{"compound": "rock-salt CaTe", "space_group": "Fm-3m", "method": "PBEsol", "calculated minimum direct band gap [eV]": 2.470}
{"compound": "CuAu-ordered Ga2AsP", "space_group": "P-4m2", "method": "PBE0", "calculated minimum direct band gap [eV]": 2.373, "experiment": "GaP0.5As0.5 (alloy, F-43m): smallest direct gap 2.04 eV (polycrystal, 1e+17 carriers per cm³, 300 K, electroreflectance)"}
{"compound": "AlO4Ta", "space_group": "Pc", "method": "MS2", "calculated minimum direct band gap [eV]": 3.451}
{"compound": "CaO3Zr", "space_group": "P3m1", "system": "+1% biaxial strain parallel to (0001)", "method": "GW (G0W0@PBE)", "calculated minimum direct band gap [eV]": 5.406}